Calculated properties

compound & system & functional & remark & result \\
\hline
reaction CoCp(CO)2* → Co(cyclo[CCHCHCHCH])(CO)2* + H* on Co/Si-terminated CoSi(100) precovered with 2.6 N(CH3)2 per nm² & 1.56 nm² cell & harmonic transition-state theory on r2SCAN+rVV10//rev-vdW-DF2 & the same calculation in rev-vdW-DF2 missed its lab check on clean surfaces' barriers; the energy of spin polarization is rev-vdW-DF2's; an adsorbed state may be short-lived; the slab's lower magnetic state isn't used; may be too fast, as any rise to the separated fragments isn't counted & log10(k$_{f}$/s⁻¹) at 200 °C 12.7; log10(k$_{f}$/s⁻¹) at 300 °C 12.7; log10(k$_{f}$/s⁻¹) at 400 °C 12.7 \\
hydroxylated α-cristobalite SiO$_{2}$(101) with 4.9 single silanols per nm² & reaction O-Ta(NMe2)4* + O3 → O-Ta(NMe2)3(NMeCH2-OOOH)* (oxidant's insertion; following O-H* + Ta(NMe2)5 → O-Ta(NMe2)4* + HNMe2; the grafted Ta is bonded to one O of the surface), 1.63 nm² cell & RPBE//r2SCAN+rVV10 & not checked against measurements; a higher saddle may lie on the way; a spin crossing wasn't calculated; an electron probably moves on adsorption; its electronic state is in doubt; one determinant describes ozone poorly; the surface has already gained unpaired spins & activation barrier relative to the adsorbed state 0.59 eV \\
S replacing O near the interface of amorphous HfO$_{2}$ on a single MoS$_{2}$ layer & 1.2 Å into the amorphous HfO2 from interface 1, at a site bonded to 3 Hf, Fermi level at the VBM of monolayer MoS2, against orthorhombic S8 and O2 molecules & HISS & one site in one model; not checked against measurements & formation energy for a defect charge of 0 2.78 eV \\
am-In$_{2}$O$_{3}$ & O atom (bonded to 3 In; 3.63 Å from the defect) at interstitial H (charge +1; as a hydroxyl; nearest metals In at 2.6 Å, In at 2.7 Å, In at 2.8 Å, In at 2.9 Å and In at 2.9 Å) & LAK on r2SCAN geometries & such values missed their lab check; a learned potential made the glass & ¹⁷O quadrupolar coupling constant C_Q 5.51 MHz \\